| crystal | symmetry | method | result |
|---|---|---|---|
| Ta4W5 | I4/mmm | DFT (r2SCAN) | density 18.13 g/cm³; energy above competing phases 12 meV/atom; cohesive energy 8.06 eV/atom; states at Fermi level 0.63 per eV per atom |
| Ni8GaAl | Amm2 | DFT (r2SCAN) | largest atomic moment 0.54 μB; magnetisation 0.32 T; size of the spin polarisation at Fermi level 46 %; lead of parallel spins over the best other order 8 meV per magnetic atom |